DFT results

An O atom (bonded to 3 Ga and 1 Zn at 1.93 to 2.29 Å) in a-InGaZnO4 (cooling rate 3 K/ps) (no defects, quench #4) was studied in LAK on r2SCAN geometries (remark: such values missed their lab check; a learned potential made the glass; the sign means little, as η is near 1), where its ¹⁷O quadrupole coupling constant (C_Q) equals -2.67 MHz.